Calculated properties

amorphous Ge35Se36Te29 was studied in r2SCAN with HSE06's shift (remark: a learned potential made the glass; this method failed a lab check: Tauc gap, between like materials), where its theoretical Tauc gap equals 0.915 eV.
Within r2SCAN with HSE06's shift, Hf0.81La0.19O1.905 glass (remark: a learned potential made the glass) is found to have a theoretical Tauc gap of 5.551 eV and a refractive index at 633 nm of 2.078.
Within r2SCAN with HSE06's shift, Ge46In16Se38 glass (remark: a learned potential made the glass; this method failed a lab check: Tauc gap, between like materials) is found to have a theoretical Tauc gap of 0.409 eV.
As11Ge5Se84 glass was studied in r2SCAN with HSE06's shift (remark: a learned potential made the glass; this method failed a lab check: Tauc gap, between like materials), where its theoretical Tauc gap equals 1.451 eV.
amorphous Ge14Te34Se30S22 was studied in r2SCAN with HSE06's shift (remark: a learned potential made the glass; this method failed a lab check: Tauc gap, between like materials), where its theoretical Tauc gap equals 1.043 eV.
HfAlSiOxNy glass (Hf:Al:Si = 48:36:16, O:N = 89:11) was studied in r2SCAN with HSE06's shift (remark: a learned potential made the glass), where its theoretical Tauc gap equals 4.907 eV and its refractive index at 633 nm equals 1.946.
Within r2SCAN with HSE06's shift, Zr0.6Hf0.32La0.08O1.96 glass (remark: a learned potential made the glass) is found to have a theoretical Tauc gap of 5.248 eV and a refractive index at 633 nm of 2.146.
Within r2SCAN with HSE06's shift, Hf0.66Ti0.28Nb0.06O2.03 glass (remark: a learned potential made the glass) is found to have a theoretical Tauc gap of 4.383 eV and a refractive index at 633 nm of 2.189.